Within r2SCAN solubility by mass action in a pair-diffusion simulation, 35 nm of Si with 2.6×10²⁰ cm⁻³ P on 5×10¹⁸ cm⁻³ B, after 0.0036 s at 1150 °C is found to have a surface active concentration C_act of 21.6 10¹⁹ cm⁻³.